formula & symmetry & method & mean distance from Ga to its 6 nearest neighbours [Å] \\
\hline
ordered YSc3Al0.5Ga0.5N5 & P1, #1 & DFT (PBEsol) & 2.246 \\
ordered In1.25Ga0.75O3 & P1, #1 & DFT (PBE) & 2.057 \\